Simulation summary

r²SCAN+rVV10 gives Re2O4Cl5 [P1, no. 1] a specific heat c_v at 298 K of 0.367 J/(g K).